DFT results

formula & space group & system & method & remark & result \\
\hline
Li8SiO6 & P63cm & +3% shear strain between [11-20] and [1-100] & DFT (PBEsol) & - & strain energy 1.362 meV per atom; shear stress σs 1.656 GPa \\
MgTaNbO6 & P42nm & +2.25% biaxial strain in the (001) plane & MACE-MPA-0+D3(BJ) (machine-learned potential) & - & strain energy 11.09 meV per atom; ⟨σ∥⟩ (tension positive) 6.590 GPa \\
Cd3Mg5S8 & P-4 & +0.5% uniaxial strain along [100] & WC & - & strain energy 0.052 meV per atom; uniaxial stress (tension positive) 0.138 GPa \\
C49 ZrSi2 & - & +2.4% biaxial strain in the (001) plane & PET-OMAD-S (machine-learned potential) & - & strain energy 12.31 meV per atom; ⟨σ∥⟩ (tension positive) 4.912 GPa \\
ZrHfO4 & Cmmm & +1% uniaxial strain along [001] & DFT (PBE) & - & strain energy 1.355 meV per atom; uniaxial stress (tension positive) 3.496 GPa \\
ZnCdS2 & P-4m2 & -4.5% uniaxial strain along [100] & r2SCAN meta-GGA & - & strain energy 10.97 meV per atom; uniaxial stress (tension positive) -3.459 GPa \\
NiCo3Fe4 & Cmmm & +0.75% uniaxial strain along [010] & MEAM (force field) & - & strain energy 0.111 meV per atom; uniaxial stress (tension positive) 0.399 GPa \\
Fe2Co3Ga & P4/mmm & +3% biaxial strain in the (100) plane & DFT (PBEsol) & doubtful & strain energy 14.58 meV per atom \\
Zn4GeSi3N8 & P-4 & +1.6% biaxial strain in the (110) plane, other dimensions held & r2SCAN meta-GGA & - & strain energy 8.090 meV per atom; ⟨σ∥⟩ (tension positive) 7.683 GPa \\
Ti2CN & P4/mmm & +0.8% uniaxial strain along [100] & PET-MAD-S 1.6 (machine-learned potential) & - & strain energy 0.796 meV per atom; uniaxial stress (tension positive) 3.182 GPa \\
ReMoS4 & - & isolated sheet, +1% uniaxial strain in its plane, at right angles to a shortest lattice vector, other dimensions held & PET-OMAD-S (machine-learned potential) & - & strain energy 0.927 meV per atom; uniaxial stress (tension positive) 1.045 N/m \\
Bi2Sb2S3Te3 & Cm & -1.5% uniaxial strain along [010] & PBE+D3(BJ) & - & strain energy 1.277 meV per atom; uniaxial stress (tension positive) -0.945 GPa \\